Simulation summary

YSc2N3 in Cmcm, No. 63
functional: GGA-PBEsol
hole mass (harmonic mean over directions): 0.343 m_e
shear modulus (Hill average): 61.51 GPa
Young's modulus (Hill average): 163.3 GPa
Poisson's ratio (Hill average): 0.327
longitudinal speed of sound in a polycrystal: 7.497 km/s